First-principles data

TiSi2 (Cmcm), Ar trapped at a vacancy of Ti, Ar next to 10 Si and 2 Ti
functional: RPBE on rescaled r²SCAN geometries
remark: not checked against measurements; the lowest interstitial has a host atom off its site, which may take a high barrier to reach; the small cell strains the interstitial, raising its energy
binding energy Eb between the vacancy and the Ar interstitial (zero-point vibrations omitted, positive if binding is favourable): 4.13 eV
Eb(Ar–vacancy) for interstitial Ar (positive = bound, incl. r²SCAN ZPE): 4.13 eV